optB88-vdW//rev-vdW-DF2 predicts that the surface reaction CH$_{3}$CCC(CH$_{3}$)O_ads → CH$_{3}$CCCCH$_{3}$_ads + O_ads on NiAl(110), Al/Ni termination (remark: not checked against measurements) has a ΔE$_{rxn}$ (species adsorbed separately) of -0.36 eV. HSE06-D3(BJ)//r²SCAN+rVV10 gives the reaction SnCl* + 3 F* → Sn vacancy + SnF3Cl(g) at a top Sn atom (originally bonded to 5 O and 1 F) on fluorinated rutile SnO$_{2}$ (110) facet with 9.3 × 10¹⁴ F atoms/cm² (surface unit cell of 1.29 nm²) (remark: not checked against measurements; sensitive to the slab's thickness) an etch product desorption energy of 5.62 eV. HSE06 predicts that an O vacancy near the interface of amorphous Al2O3 on amorphous InGaZn4O7 (6.7 Å into the amorphous InGaZn4O7 from interface 2, at a site bonded to 1 Ga + 1 In + 1 Zn) (remark: one site in one model; this method missed its lab check) has an isotropic 115In hyperfine parameter at the most spin-polarized atom in charge state +1 of 4821.1 MHz. r²SCAN+rVV10 on rev-vdW-DF2 geometries gives an ordered monolayer of the phosphonic acid C10H6F17O3P (R-PO(OH)2 → RPO3H* + H*, R = 1H,1H,2H,2H-perfluorodecyl, H* on a surface anion) on bare (001) surface of the monoclinic polymorph of WO$_{3}$ (coverage 1.84 molecules nm⁻², 1 per surface cell) (remark: this kind of calculation missed its lab check; such changes were mostly too negative; protons moved, so the layer isn't quite the equation's product) a ΔΦ (vacuum level shift, no band bending) of -0.63 eV. r²SCAN+rVV10 predicts that Ta(NMe2)5 adsorbed on W(110), with half a layer of O in threefold hollows (2×1) (associative (non-dissociative) adsorption at 0.88 nm⁻²) has a shortest H(adsorbate)-W(surface) bond length of 2.21 Å, a largest Δr(C–H) upon adsorption of 0.057 Å, a largest Δr(Ta–N) upon adsorption of 0.052 Å and a largest Δr(C–N) upon adsorption of -0.030 Å. r²SCAN on r²SCAN+rVV10 geometries predicts that a surface Hf atom (bonded to 7 O, and to F of the adsorbate; 1.9 Å below the adsorbate-free surface's top heavy atom) beside intact adsorbed MoF6 on surface-hydroxylated m-HfO$_{2}$($\bar{1}$11) (2.3 OH_t and 2.3 OH_br per nm²) (surface coverage 0.76 nm⁻²) (remark: partly dissociated, with a bond stretched by over 18%) has a Bader charge on Hf in the ground state of 2.68 e and a Bader charge on core-ionised Hf, counting the hole's positive charge of 2.84 e. HSE06 predicts that an O vacancy with added NH near the interface of amorphous SiO2 on amorphous InGaZnO4 (model 2) (1.3 Å into the amorphous InGaZnO4 from interface 2) (remark: one site in one model; a lower structure may be missing; the passivant doesn't stay bonded at the defect; includes a wider rearrangement of the stack; an unsure charge correction; not checked against measurements) has a defect passivation energy versus isolated N$_{2}$ and H$_{2}$ molecules, negative if exothermic, E$_{F}$ at mid-gap of amorphous InGaZnO$_{4}$ of 1.70 eV and a passivation energy, NH$_{3}$ in and H$_{2}$ out, exothermic < 0, Fermi level at amorphous InGaZnO$_{4}$ mid-gap of 2.82 eV. rev-vdW-DF2 predicts that the cyclo-CCH(O)CH$_{2}$CH$_{2}$CCHCH$_{2}$CH adsorption structure on Rh(111) (remark: this method missed its lab check) has a formation energy relative to H$_{2}$O(g), CH$_{4}$(g) and H$_{2}$(g) of 7.22 eV. HSE06 predicts that Hf on In's site next to Li on Zn's site in InGaZnO4 (space group P2/m) (with its cations ordered, in its lowest form at each charge) (remark: the pair may not be bound; the supercell may bias an open shell's anisotropy; a charge isn't stable at this strain; not checked against measurements) has a formation energy at +2% (001) biaxial strain relative to the unstrained crystal, charge state +2, Fermi level at the valence band maximum of 200 meV. r2SCAN gives W solute at the (21$\bar{3}$1) twin boundary in hexagonal close-packed Ru (one solute per 0.93 nm² of boundary area) (remark: not checked against measurements; the host has moments that may be an artifact) a surface binding energy of the solute relative to a substitutional site in bulk Ru, negative for binding, for the site inherited from the cleaved boundary of 0.28 eV. harmonic transition-state theory on r²SCAN+rVV10//rev-vdW-DF2 predicts that the reaction Si2H6* → 2 SiH3* on Si-terminated ZrSi2(021) (axes c < a < b) (remark: the same calculation in rev-vdW-DF2 missed its lab check on barriers; DFT didn't follow the whole path) has a log10 of the backward rate constant in site⁻¹ s⁻¹ at 300 °C and unit coverages of -5.5 and a log₁₀ of the surface reaction probability per collision from the gas phase at 300 °C of -0.5. r²SCAN+rVV10 gives the etch reaction InF3(s) + 2 CH3OH(g) → InF(OCH3)2(g) + 2 HF(g) of InF$_{3}$ in its bulk form (space group R-3c) an energy of the overall reaction per atom removed of 4.28 eV. RPBE on r²SCAN geometries gives interstitially incorporated Ag in amorphous Ta$_{36}$Si$_{14}$N$_{50}$ (largest interstitial voids as initial sites, relaxed, arithmetic mean over sites) (remark: not checked against measurements; a learned potential made the glass; the glass settled further at some sites) a formation energy with μ_Ag = E(bulk Ag) of 1.68 eV. B2GP-PLYP-D3(BJ)//ωB97X-D3(BJ) predicts that the gas-phase dissociative ionization e⁻ + SiMe3 → SiMe2 + CH3⁺ + 2 e⁻ (remark: not checked against measurements) has a thermochemical threshold at 0 K of 12.46 eV. r2SCAN predicts that wurtzite AlN with 8.33% Sc on the cation sublattice (cell relaxed to zero stress, single Al$_{44}$Sc$_{4}$N$_{48}$ SQS, all units switched together via the layered hexagonal phase) has a spontaneous polarization P$_{s}$ (half the switched charge along c) of 129.2 μC/cm2. r2SCAN gives aluminum nitride (AlN) (space group P6$_{3}$mc) (wurtzite, uniaxial compression along [10$\bar{1}$0], all other stress components relaxed) a true stress in compression at 12% strain of 34.3 GPa, a true stress in compression at 14% strain of 35.3 GPa, a true stress in compression at 15% strain of 35.0 GPa and a true stress in compression at 16% strain of 32.4 GPa. r²SCAN+rVV10 gives the band of the symmetric N-H stretch of NH2 bonded to Si (one mode per cell) at the reacting site after the step Mo(CO)6 → Mo(CO)5* + CO on β-Si$_{3}$N$_{4}$(0001) covered with NH$_{2}$ (6.0 nm⁻²) and NH (6.0 nm⁻²) (1.5 nm² supercell) (remark: the product may have lower forms) an average length of the bonds undergoing the stretching vibration of 1.013 Å and a longitudinal Cartesian force constant between the bonded atoms of 41.5 eV/Å². LC-ωPBE-D3(BJ)/SMD//B3LYP-D4 predicts that the NH$_{3}$-assisted hydrolysis of the Si–Si bond in the silicon cluster model SiH(SiH$_{3}$)$_{2}$-SiH$_{3}$ in aqueous solution (3 extra explicit H2O, [etchant] = 1 M, associative pathway) (remark: this method missed its lab check; the change with temperature is unreliable) has a lg(k/s⁻¹) per bond from Eyring theory at 80 °C and c(etchant) = 1 mol/L of -5.4. r²SCAN+rVV10 predicts that tetragonal (P42/nmc) ZrO2 with Y on 12.5% of the cation sites and compensating vacancies on 3.12% of the O sites, with the dopants filling adjacent cation planes in turn, normal to the polar phase's a axis (σ = 0, Zr$_{28}$Y$_{4}$O$_{62}$ supercell) (remark: this method missed its lab check; the polar phase is strongly distorted) has a relative energy with respect to the ferroelectric Pca2_1 phase of -39.8 meV per formula unit. CCSD(T)//ωB97X-D3(BJ) gives the gas-phase dissociative ionization e⁻ + ScMe2 → ScMe + CH3⁺ + 2 e⁻ (remark: not checked against measurements) a thermochemical threshold at 0 K of 12.31 eV. RPBE-D3//r²SCAN+rVV10 gives ClF$_{3}$ adsorbed on dehydrated a-SiO$_{2}$ with strained, exposed Si sites and a free OH density of 1.4 nm⁻² (coverage 0.69 per nm², reacted: split into OFCl (with O from the surface, unbound) and 2 × F (on Si), 2 Cl-F bonds opened) (remark: the same calculation in r2SCAN+rVV10 missed its lab check; one small patch, and a learned potential made the glass; the surface is metastable, as it has a lower form; other products may be lower) an E$_{ads}$ for reactive adsorption from the gas phase (negative if exothermic) of -4.35 eV. harmonic transition-state theory on r²SCAN+rVV10//rev-vdW-DF2 gives the elementary step Mo(NH$_{3}$)F$_{3}$* → MoF$_{3}$* + NH$_{3}$* on the Mo/N termination of β-Mo$_{2}$N(001) (remark: the same calculation in rev-vdW-DF2 missed its lab check on barriers; may include the slab's own magnetism) a 200 °C forward rate constant, log10(k/s⁻¹) of 5.2, a 300 °C forward rate constant, log10(k/s⁻¹) of 6.4 and a 400 °C forward rate constant, log10(k/s⁻¹) of 7.3. rev-vdW-DF2 gives CH$_{3}$CCH_ad → CH$_{3}$CC_ad + H_ad on Al-terminated γ-TiAl (110) (remark: this method missed its lab check) a reaction barrier measured from the adsorbed reactant of 0.50 eV and a transition-state level on the energy profile, with the gas-phase reactant as zero of -1.98 eV. B2GP-PLYP-D3(BJ)//ωB97X-D3(BJ) gives the electron-impact fragmentation of NiCl(NH$_{2}$) gas into the positive ion NiCl⁺ and the negative ion NH$_{2}$⁻ (remark: not checked against measurements) a thermochemical threshold at 0 K of 11.66 eV.